Crystal; Space group; Case; Method; Surface formation energy [J/m2]
Sc2O; P-3m1; (01-12) surface; r2SCAN meta-GGA; 1.44
FeGe2; #140; (101) facet; r2SCAN meta-GGA; 1.04
SrCu5Al7; #44; (010) facet; r2SCAN meta-GGA; 1.23
Ti3Sn; #223; (211) facet; r2SCAN meta-GGA; 1.73
SrMg2Au; #63; (112) facet; r2SCAN meta-GGA; 0.73
ordered Mg0.75Hg0.25S; #31; (010) facet; r2SCAN meta-GGA; 0.44
CsCl-type CaTl; #221; (110) facet; r2SCAN+rVV10; 0.78
SrYCuS3; #62; (101) facet; r2SCAN+rVV10; 0.79
BeGeAsP; #9; (22-3) facet; r2SCAN+rVV10; 1.21
ZnWN2; #194; (0001) facet; r2SCAN meta-GGA; 1.51
SrLa5Bi6; #12; (131) facet; r2SCAN+rVV10; 0.61
RbAu3Ga2; #62; (100) facet; r2SCAN meta-GGA; 0.60